Task: estimate the optB86b-vdW result for Mo3ReS5Se3 [Pm] (biaxial ε_∥ = +0.75%, (001) plane).
Answer: calculated band gap 0.00 eV